First-principles data

At the TPSS level, a (11-20)-oriented ordered In0.5Ga0.5Sb surface in P3m1 (slab thickness = 9.1 Å) shows an electron affinity χ of 3.79 eV.
According to PBEsol+D3(BJ), the (100) surface of CdZnO2 in Pmn21 (10.2 Å film) has an electron affinity χ of 4.84 eV.
At the PBE level, a (100)-oriented Ag2PAs2Br surface in Pmn21 (slab thickness = 5.6 Å) (remark: doubtful: the cells may differ in a second way, such as a distortion that only some of them made, so their differences needn't come from the stated change) shows an electron affinity χ of 4.64 eV.
At the PBE+D4 level, a (11-20)-oriented ordered NaCl0.5Br0.5 surface in R-3m (slab thickness = 11.9 Å) shows an electron affinity χ of 1.99 eV.
According to rVV10, an atomically thin sheet of tetragonal SnO (5L) has an electron affinity χ of 4.17 eV. As measured, SnO (P4/nmm) has an electron affinity of 3.8 eV (printed film about 4 nm thick, UPS).
At the HSE06 level, a (110)-oriented zinc blende AlP surface (slab thickness = 3.9 Å) shows an electron affinity χ of 3.48 eV.
At the HSE06@PBE level, a (001)-oriented ZrOS surface in P213 (slab thickness = 5.7 Å) shows an electron affinity χ of 2.59 eV.
According to HSE06@PBE, a (110)-oriented rutile GeO2 surface (slab thickness = 9.5 Å) has an electron affinity χ of 6.24 eV.
According to PBE, a (100)-oriented HfGeO4 surface in I-4m2 (slab thickness = 5.8 Å) has an electron affinity χ of 3.98 eV.
According to HSE06, the (11-20) surface of Al2NP in R3m (3.4 Å film) has an electron affinity χ of 2.90 eV.
At the optB88-vdW level, a (010)-oriented ordered Al0.5Ga0.5As surface in Cm (slab thickness = 6.0 Å) shows an electron affinity χ of 4.47 eV.
At the LDA level, an atomically thin sheet of TiSSe in P63mc (1-layer) (remark: doubtful) shows an electron affinity χ of 6.03 eV.
At the LDA level, a (010)-oriented In5NP3As surface in Imm2 (slab thickness = 4.1 Å) shows an electron affinity χ of 4.76 eV.
At the LDA level, a sheet of WMoO6 in Pm (2 layers) (remark: doubtful) shows an electron affinity χ of 7.20 eV.
According to revPBE, a (100)-oriented tetragonal HfO2 surface (slab thickness = 5.3 Å) has an electron affinity χ of 1.96 eV. In experiments on HfO2 (phase not stated), the electron affinity is 2.7 eV.
According to PBEsol, a (110)-oriented β-Mg2P2O7 surface (slab thickness = 10.0 Å) has an electron affinity χ of 2.42 eV.